Computed values

We ran r2SCAN+rVV10 on the reaction F* + H* → HF(g) (recombinative desorption) at two neighbouring top atoms (C-F and C-H) on otherwise H-covered 4H-SiC(000-1) (0.98 nm² cell) (remark: this method missed its lab check on barriers; a spin crossing wasn't calculated) and found that its energy barrier is 2.97 eV, its reverse barrier height measured from the adsorbed product state is 0.66 eV and its overall barrier for reaction and desorption, taken as the largest uphill energy difference from any earlier to any later state is 2.97 eV.
When the reaction Ru(PhEt)(chd)* + O* → Ru(PhEt)* + cyclo[CH(O)CH2CH2CHCHCH]* on Ru(10-11) (PhEt: ethylbenzene, chd: 1,3-cyclohexadiene) is calculated with harmonic transition-state theory on optB88-vdW//rev-vdW-DF2 (remark: the same calculation in rev-vdW-DF2 missed its lab check on barriers; a lower path, on which other bonds change too, may exist; the path's real top is probably higher; only an estimate, as no saddle converged), the log10 of the reverse rate constant in s⁻¹ at 300 °C, per site at unit coverages is -42.0.